{"formula": "C8H8O2S2", "sg": "P-1", "xc": "r2SCAN+rVV10", "2p-projected electron count per C site in the occupied bands": 2.7, "centre of gravity of the occupied C 2p states with respect to the top of the valence band [eV]": -5.24, "1s-projected electron count per H site in the occupied bands": 0.6, "centre of gravity of the occupied H 1s states with respect to the top of the valence band [eV]": -5.46, "2p-projected electron count per O site in the occupied bands": 4.6, "centre of gravity of the occupied O 2p states with respect to the top of the valence band [eV]": -3.52}
{"formula": "SbKr3F11", "sg": "P-1, no. 2", "xc": "r2SCAN+rVV10", "2p-projected electron count per F site in the occupied bands": 5.5, "centre of gravity of the occupied F 2p states with respect to the top of the valence band [eV]": -1.96}
{"formula": "Ba", "sg": "Im-3m", "xc": "r²SCAN", "5p-projected electron count per Ba site in the occupied bands": 6.0, "centre of gravity of the occupied Ba 5p states with respect to the Fermi energy [eV]": -14.67}
{"formula": "ZnZr4N2S", "sg": "P-6m2, no. 187", "xc": "r²SCAN", "3p-projected electron count per S site in the occupied bands": 4.6, "centre of gravity of the occupied S 3p states with respect to the Fermi energy [eV]": -5.62}
{"formula": "YPd4Ga6", "sg": "P-6m2", "xc": "r²SCAN", "4d-projected electron count per Y site in the occupied bands": 1.9, "centre of gravity of the occupied Y 4d states with respect to the Fermi energy [eV]": -2.52, "4d-projected electron count per Pd site in the occupied bands": 9.3, "centre of gravity of the occupied Pd 4d states with respect to the Fermi energy [eV]": -3.79, "4s-projected electron count per Ga site in the occupied bands": 1.1, "centre of gravity of the occupied Ga 4s states with respect to the Fermi energy [eV]": -6.65}
{"formula": "Cs2Ru(NO)Cl5·2H2O", "sg": "P21/c", "xc": "r²SCAN", "5p-projected electron count per Cs site in the occupied bands": 6.0, "centre of gravity of the occupied Cs 5p states with respect to the top of the valence band [eV]": -6.76, "4d-projected electron count per Ru site in the occupied bands": 6.2, "centre of gravity of the occupied Ru 4d states with respect to the top of the valence band [eV]": -2.74, "2p-projected electron count per O site in the occupied bands": 4.6, "centre of gravity of the occupied O 2p states with respect to the top of the valence band [eV]": -5.42}
{"formula": "C4H9CuNO3", "sg": "P21/c, no. 14", "xc": "r2SCAN+rVV10", "2p-projected electron count per C site in the occupied bands": 2.6, "centre of gravity of the occupied C 2p states with respect to the top of the valence band [eV]": -5.99, "2p-projected electron count per O site in the occupied bands": 4.8, "centre of gravity of the occupied O 2p states with respect to the top of the valence band [eV]": -4.15}
{"formula": "PuZrN2Te", "sg": "P21/m, no. 11", "xc": "r²SCAN", "6d-projected electron count per Pu site in the occupied bands": 1.8, "centre of gravity of the occupied Pu 6d states with respect to the Fermi energy [eV]": -3.82, "5f-projected electron count per Pu site in the occupied bands": 5.0, "centre of gravity of the occupied Pu 5f states with respect to the Fermi energy [eV]": -1.70, "4d-projected electron count per Zr site in the occupied bands": 2.2, "centre of gravity of the occupied Zr 4d states with respect to the Fermi energy [eV]": -3.74}
{"formula": "Zr4GaC3 (zirconium gallium carbide)", "sg": "P63/mmc, no. 194", "xc": "r²SCAN", "4d-projected electron count per Zr site in the occupied bands": 2.8, "4s-projected electron count per Ga site in the occupied bands": 1.3, "centre of gravity of the occupied Ga 4s states with respect to the Fermi energy [eV]": -5.67, "4p-projected electron count per Ga site in the occupied bands": 2.2, "centre of gravity of the occupied Ga 4p states with respect to the Fermi energy [eV]": -1.75, "2p-projected electron count per C site in the occupied bands": 3.3}
{"formula": "PbAc2S4", "sg": "I-42d", "xc": "r2SCAN+rVV10", "3p-projected electron count per S site in the occupied bands": 4.6, "centre of gravity of the occupied S 3p states with respect to the top of the valence band [eV]": -1.61}
{"formula": "C12H14N2O", "sg": "P21", "xc": "r2SCAN+rVV10", "2p-projected electron count per N site in the occupied bands": 3.4, "centre of gravity of the occupied N 2p states with respect to the top of the valence band [eV]": -4.53}
{"formula": "CaAu2Al3", "sg": "C2/m", "xc": "r²SCAN", "5d-projected electron count per Au site in the occupied bands": 9.6, "centre of gravity of the occupied Au 5d states with respect to the Fermi energy [eV]": -5.79, "3p-projected electron count per Al site in the occupied bands": 2.4, "centre of gravity of the occupied Al 3p states with respect to the Fermi energy [eV]": -3.52}
{"formula": "NH4NaNi3(P2O7)2·2H2O", "sg": "C2/c, no. 15", "xc": "r2SCAN+U", "3d-projected electron count per Ni site in the occupied bands": 8.2, "centre of gravity of the occupied Ni 3d states with respect to the top of the valence band [eV]": -2.13, "3p-projected electron count per P site in the occupied bands": 1.1, "centre of gravity of the occupied P 3p states with respect to the top of the valence band [eV]": -5.51, "2p-projected electron count per O site in the occupied bands": 5.1, "centre of gravity of the occupied O 2p states with respect to the top of the valence band [eV]": -3.32}
{"formula": "SnSb4Te7", "sg": "P-3m1", "xc": "r2SCAN+rVV10", "5s-projected electron count per Te site in the occupied bands": 1.9, "centre of gravity of the occupied Te 5s states with respect to the top of the valence band [eV]": -11.47, "5p-projected electron count per Te site in the occupied bands": 4.3, "centre of gravity of the occupied Te 5p states with respect to the top of the valence band [eV]": -2.97}
{"formula": "BaCaSnBr6 (barium calcium tin bromide)", "sg": "P42nm, no. 102", "xc": "r2SCAN+rVV10", "5p-projected electron count per Ba site in the occupied bands": 6.0, "centre of gravity of the occupied Ba 5p states with respect to the top of the valence band [eV]": -11.84, "5s-projected electron count per Sn site in the occupied bands": 2.0, "centre of gravity of the occupied Sn 5s states with respect to the top of the valence band [eV]": -4.65, "5p-projected electron count per Sn site in the occupied bands": 1.4, "4p-projected electron count per Br site in the occupied bands": 5.6}
{"formula": "intermetallic Mg6AgIn2", "sg": "P-62m, no. 189", "xc": "r²SCAN", "4d-projected electron count per Ag site in the occupied bands": 9.9, "centre of gravity of the occupied Ag 4d states with respect to the Fermi energy [eV]": -5.60, "5s-projected electron count per In site in the occupied bands": 1.6, "centre of gravity of the occupied In 5s states with respect to the Fermi energy [eV]": -5.67, "5p-projected electron count per In site in the occupied bands": 3.4, "centre of gravity of the occupied In 5p states with respect to the Fermi energy [eV]": -2.61}